Simulation summary

Compound, Space group, Case, Theory, Remark, Result
La2Pd4Al3Si, P-4m2, -, rVV10, doubtful, density of states within about 0.2 eV of the Fermi level 0.634 states/eV per atom
anti-CdCl2-type Y2C, -, -1.5% biaxial strain parallel to (10-10), DFT (r2SCAN), -, "density of states within about 0.2 eV of the Fermi level 0.753 states/eV per atom; mean Fermi velocity 2.243 10⁵ m/s; energy relative to the unstrained cell 4.935 meV/atom; mean in-plane stress, positive in tension -2.274 GPa"
Ru3CuGa4, R-3m, -, WC, -, density of states within about 0.2 eV of the Fermi level 0.275 states/eV per atom
YGe2, I41/amd, +2% biaxial strain in the (001) plane, hybrid DFT (HSE06), -, "density of states within about 0.2 eV of the Fermi level 0.277 states/eV per atom; energy relative to the unstrained cell 8.748 meV/atom; mean in-plane stress, positive in tension 3.111 GPa"
SrMgPd2Hg, I-4m2, lattice parameters set to SrMgPd2Zn values, DFT-LDA, -, density of states within about 0.2 eV of the Fermi level 0.358 states/eV per atom
SrScPt2Ga2, P-3m1, -, rev-vdW-DF2, -, density of states within about 0.2 eV of the Fermi level 0.583 states/eV per atom
ordered Ba0.75Sr0.25Mg, P4/mmm, -, WC, -, density of states within about 0.2 eV of the Fermi level 0.861 states/eV per atom
Sc3ZnS, Cmcm, -, hybrid DFT (HSE06), -, density of states within about 0.2 eV of the Fermi level 0.324 states/eV per atom
RhAgNiAl5, P3m1, at 6 GPa, DFT (r2SCAN), -, density of states within about 0.2 eV of the Fermi level 0.206 states/eV per atom
Pd2Pt6In, Imm2, "(100) plane strained biaxially by +2.25%, remaining dimensions unchanged", DFT (PBEsol), -, "density of states within about 0.2 eV of the Fermi level 1.093 states/eV per atom; energy relative to the unstrained cell 23.01 meV/atom; mean in-plane stress, positive in tension 9.974 GPa"
YRh2Al2, I4/mmm, lattice parameters set to YCo2Al2 values, r²SCAN+rVV10, -, density of states within about 0.2 eV of the Fermi level 0.491 states/eV per atom
Cu3Ni2, P-3m1, -, hybrid DFT (HSE06), -, density of states within about 0.2 eV of the Fermi level 0.309 states/eV per atom
HgTe, P63/mmc, at 0.5 GPa, HISS, doubtful: it relaxed to a cell whose proportions differ from the given one's by over 8%, density of states within about 0.2 eV of the Fermi level 0.102 states/eV per atom
Hf3NbCN3, Amm2, -1.5% biaxial strain parallel to (001), vdW-DF-cx, -, density of states within about 0.2 eV of the Fermi level 0.286 states/eV per atom
Hf2Co3Ni4, C2/m, -, DFT (PBEsol), -, density of states within about 0.2 eV of the Fermi level 0.923 states/eV per atom; spin polarisation near the Fermi level -21.30 %; largest spin moment on one atom 0.891 μB
Ti4TaAl5, P4/mmm, -0.8% biaxial strain parallel to (001), DFT (r2SCAN), -, "density of states within about 0.2 eV of the Fermi level 0.710 states/eV per atom; energy relative to the unstrained cell 1.504 meV/atom; mean in-plane stress, positive in tension -1.781 GPa"